| Crystal | Space group | Case | Method | Defect formation energy [eV] |
|---|---|---|---|---|
| BaMg4Pd | Pmma, no. 51 | neutral V_Pd defect, 24-atom cell, from the pure elements | PET-MAD-S 1.6 (machine-learned potential) | 2.1 |